Computed values

| formula | case | theory | remark | zero-point energy correction to the forward activation energy, with hydrogen [eV] | zero-point energy correction to the forward activation energy, with deuterium [eV] | zero-point vibrational energy correction to the reverse activation barrier, ordinary hydrogen (¹H) [eV] | zero-point energy correction to the reverse barrier for deuterium [eV] | change in reaction energy due to zero-point energy, for hydrogen [eV] | reaction ZPE change, products minus reactants, with D [eV] |
|---|---|---|---|---|---|---|---|---|---|
| SiO2 on Si0.5Ge0.5(001) coherently strained to Si | Si dangling bond (backed by two Si and one Ge, a centre of the Pb family) near the interface, 0.9 Å into the Si0.5Ge0.5 from interface 1, total charge +1, reaction: Si-H → bare Si + H in a nearby bond | r²SCAN | one path at one site in one model; more than one step, with one saddle converged; the products have a lower arrangement; only H's modes are counted; the same calculation in HSE06 missed its lab check | -0.064 | -0.045 | -0.071 | -0.050 | 0.007 | 0.005 |
| a regular Si-N bond near the interface of nitrided SiO2 on the polar faces of 4H-SiC | 1.2 Å into the 4H-SiC from interface 2, the C face, (000-1), of 4H-SiC against nitrided SiO2, total charge 0, reaction: Si-N + H2 → Si-H + H-N | r²SCAN | one path at one site in one model; only H's modes are counted; not checked against measurements | 0.039 | 0.027 | -0.157 | -0.111 | 0.195 | 0.138 |
| oxygen vacancy near the interface between amorphous Al2O3 and SnO(001) | 2.7 Å into the SnO from interface 1, total charge +2, reaction: H in the O vacancy + H on a nearby anion → the vacancy + H2 | r²SCAN+rVV10 | one path at one site in one model; more than one step, with one saddle converged; only H's modes are counted, with one too many at the saddle; not checked against measurements | -0.099 | -0.070 | -0.003 | -0.002 | -0.096 | -0.068 |